- Ga2BaGe2 (I4/mmm): HISS+SOC calculated band gap E_g 0.00 eV
- NiAl3 (nickel trialuminide) (Pmmm): r2SCAN calculated band gap E_g 0.00 eV [measured: NiAl3 (Pnma): band gap = 0 eV (metallic, no gap)]
- cubic tin monophosphide: PBEsol calculated band gap E_g 0.00 eV
- ZnSiN2 (zinc silicon nitride) (R3m), +6.75% shear strain between [1-100] and [0001]: DD-r²SCANH calculated band gap E_g 2.34 eV
- Ag2HgGeS4 (I-42m): GW (G0W0 from r²SCAN) calculated band gap E_g 1.10 eV
- Hf2VS3Te3 (P3m1): LDA calculated band gap E_g 0.00 eV
- Sc7ZrSb4 (I-42m): HSE06 calculated band gap E_g 0.00 eV
- AlPt3 (Pm-3m): mBEEF calculated band gap E_g 0.00 eV
- CaBa3N2O (P4/mmm): PBEsol calculated band gap E_g 0.00 eV
- C3IN (P21/m), at 6 GPa: r²SCAN0 calculated band gap E_g 3.99 eV
- MgCa2AsClI2 (Pm): DD-r²SCANH+SOC calculated band gap E_g 2.83 eV
- BiRhS (P213): B1WC calculated band gap E_g 1.11 eV
- Hf2Zn2S5O (P1): RS-DDH calculated band gap E_g 2.53 eV
- TaLaN2S (P4mm): HSE06 calculated band gap E_g 1.61 eV
- c-boron nitride, -0.5% uniaxial strain along [111]: HSE06 calculated band gap E_g 5.91 eV [measured: unstrained BN (cubic, F-43m): band gap = 6.2 eV (indirect)]
- In4CdAs4S (R3m), on the lattice of CdIn4Sb4S: PBEsol calculated band gap E_g 0.00 eV